## 4H-SiC [P63mc], F on C's site, 4H polytype, charge -1, Cs symmetry, atom: the defect's F, with 1 Si as neighbours
HSE06 at r²SCAN's lattice results
Einstein frequency along the stiffest axis (all other atoms fixed): 603 1/cm

## low-density amorphous SiO2, one CO2 molecule
PBE0-D3(BJ) on r²SCAN+rVV10 geometries results
remark: not checked against measurements; the glass is a bond-switching model; in some cells what the saddle joins is unconfirmed, or a lower path may be missing, or the top is approximate, as no saddle converged, or one of the path's saddles is unconfirmed, so the barrier may be too low
median Ea for permeation (highest transition state on the easiest route through the glass vs. the free gas, n = 5 cells): -0.21 eV
median diffusion activation energy ED (5 cells, maximum along the most favourable pathway through the glass, measured from the most stable site): 0.21 eV